Computed values

[DFT (PBEsol)] orthorhombic LiGaHf2O6 in Pmm2: E_form = -2.6 eV/atom
[DFT-LDA] trigonal Ta3W3Al2C4 in P-3m1 (remark: doubtful: it includes the strain energy of another functional's geometry): E_form = -0.3 eV/atom
[DFT (PBE)] tetragonal PbSnAs2 in I-42d (remark: doubtful: it includes the strain energy of another functional's geometry): E_form = 0.1 eV/atom
[DFT-LDA] CaF2 in Fm-3m: E_form = -4.2 eV/atom [experiment: formation enthalpy = -1215 kJ/mol (fluorite, 298.15 K)]
[r2SCAN+D3(BJ)-ATM] hexagonal In2SeS in P-6m2, 0% unlike-species pairs, P-6m2 ordering: E_form = -0.7 eV/atom
[DFT (PBEsol)] tetragonal Sr2BiNbO6 in P4/mmm (remark: doubtful: it includes the strain energy of another functional's geometry): E_form = -2.3 eV/atom
[DFT-LDA] orthorhombic ZnGeN2 (remark: doubtful: it includes the strain energy of another functional's geometry): E_form = -0.5 eV/atom
[DFT (PBE)] Mg3Zn5Te8 in Pm: E_form = -0.6 eV/atom
[WC] MgHgSeTe in P3m1: E_form = -0.6 eV/atom
[PBE+D2] rhombohedral Si7C4Ge3 in R3m (remark: doubtful: it includes the strain energy of another functional's geometry): E_form = 0.2 eV/atom
[r2SCAN+D3(BJ)] NbMo2S3Se3 in P3m1: E_form = -1.0 eV/atom
[PET-OMat-S (machine-learned potential)] rhombohedral CrTiCN in R3m (remark: not the ground state): E_form = -0.7 eV/atom
[SevenNet-l3i5 (machine-learned potential)] rhombohedral InAl3O6 in R-3: E_form = -2.5 eV/atom
[DFT (PBE)] BaRuN2 in R3m (remark: doubtful: it includes the strain energy of another functional's geometry): E_form = 0.3 eV/atom
[DFT (PBE)] monoclinic CoRuGeSi in Pm: E_form = -0.3 eV/atom
[DFT (PBEsol)] ReSeTe, 2D sheet (remark: doubtful: it includes the strain energy of another functional's geometry): E_form = 0.1 eV/atom
[PET-OMAD-S (machine-learned potential)] trigonal NbGe2Sb in P3m1 (remark: doubtful: it includes the strain energy of another functional's geometry): E_form = 0.3 eV/atom
[DFT (PBEsol)] rhombohedral ScAlO3 in R3c: E_form = -3.3 eV/atom
[rev-vdW-DF2] CdSiAsCl in P3m1: E_form = 0.0 eV/atom
[rev-vdW-DF2] tetragonal MgSiF6 in P4/mmm: E_form = -3.1 eV/atom
[revTPSS] orthorhombic NbTa2Si6 in C222 (remark: doubtful: it includes the strain energy of another functional's geometry): E_form = -0.7 eV/atom
[rVV10] trigonal SnSi2C3 in P3m1: E_form = 0.6 eV/atom
[WC] hexagonal Co7Si4 in P-6m2: E_form = -0.4 eV/atom
[PBE+U] triclinic Rb3NiF6 in P-1: E_form = -2.6 eV/atom